First-principles data

a free-standing (010) film of 4 cation layers cut from polar orthorhombic (Pca21) ZrO2, polar axis c, with 2 H2O taken up on each face per 27 Å² cell / PBEsol on r2SCAN+rVV10 geometries (remark: not checked against measurements; it may have no barrier to the lower form; sensitive to the arrangement of H; only metastable) / magnitude of the vacuum-level step across the film 0.00 eV